Simulation summary

Calculations on rhombohedral LaSb5O12 (No. 166) (+2.4% biaxial strain in the (0001) plane) with revPBE yield an elastic strain energy of 9.663 meV per atom and an average in-plane stress (tensile positive) of 4.065 GPa.
Calculations on rock-salt lead telluride (+2.4% uniaxial strain along [001], other dimensions held) with PBE yield an elastic strain energy of 6.444 meV per atom and a uniaxial stress (+ tensile, − compressive) of 2.262 GPa.